Compound	System	Theory	Remark	Cl 2p3/2 BE (vs. E$_F$, one-point calibration to experiment) [eV]
W(110) with half a monolayer of O adsorbed at three-fold hollows in a (2×1) pattern	Cl atom (bonded to 3 W of the surface) of the adsorbed product of the step TiCl4 → TiCl3* + Cl*, adsorption density 0.88 nm⁻²	r2SCAN ΔSCF on r2SCAN+rVV10 geometries	its lab check passed, but had no case like this; the product may have lower forms	199.05